First-principles data

Sr2CaMoO6 (C2/m) by HSE06 hybrid DFT -> density 4.915 g/cm³, mean distance to the nearest neighbour 2.062 Å, lattice constant a 9.932 Å, lattice constant b 5.776 Å, lattice constant c 5.832 Å, β of the conventional cell 124.7 °
SnCd2SiAs4 (I-42m, #121), +3.6% [100] uniaxial strain by HSE12s -> volume 26.3 Å³/atom
Tl4AsBi3 (P-43m, #215) by HISS -> bulk modulus 38 GPa
ThSi2-type YSi2 (I41/amd) by HISS -> density of states within about 0.2 eV of the Fermi level 0.274 states/eV per atom